{"formula": "alpha-Al2O3", "sg": "R-3c", "case": "Y on Al's site next to Y on Al's site, charge +2, spin 1, about C1 symmetry, nucleus: O with 3 Al at 1.85 to 1.90 Å and 1 Y at 2.15 Å, 2.28 Å from the atom with the most spin", "xc": "DD-PBE0 on HSE06 geometries", "isotropic ¹⁷O hyperfine constant A_iso [MHz]": -17.1, "anisotropic ¹⁷O hyperfine coupling constant b (A∥ = a + 2b) [MHz]": -12.3, "¹⁷O quadrupole coupling constant [MHz]": -2.02, "Voronoi atomic spin population ρ [electrons]": 0.138}
{"formula": "monoclinic zirconium oxide", "sg": "No. 14", "case": "Ga_Zr-N_O associate, charge -1, spin 1/2, on the O site with 3 Zr at a mean 2.09 Å, about C1 symmetry, nucleus: O with 3 Zr at 2.05 to 2.17 Å, 2.8 Å from the atom with the most spin", "xc": "HSE06", "remark": "this charge is never the stable one", "isotropic ¹⁷O hyperfine constant A_iso [MHz]": -11.6, "anisotropic ¹⁷O hyperfine coupling constant b (A∥ = a + 2b) [MHz]": -5.43, "¹⁷O quadrupole coupling constant [MHz]": 0.78, "η": 0.81, "Voronoi atomic spin population ρ [electrons]": 0.032, "Ns↑ − Ns↓ in the atom's PAW sphere [electrons]": 0.002}
{"formula": "HfO2", "sg": "Pca21", "case": "Y on Hf's site next to interstitial H, charge +1, spin 1/2, about C1 symmetry, nucleus: O with 3 Hf at 2.08 to 2.18 Å and 1 Y at 3.06 Å, 2.72 Å from the atom with the most spin", "xc": "r2SCAN on HSE06 geometries", "remark": "the electron may be partly the host's own; in a test radical the isotropic part was over 25% off the all-electron value", "isotropic ¹⁷O hyperfine constant A_iso [MHz]": -11.7, "anisotropic ¹⁷O hyperfine coupling constant b (A∥ = a + 2b) [MHz]": -11.5}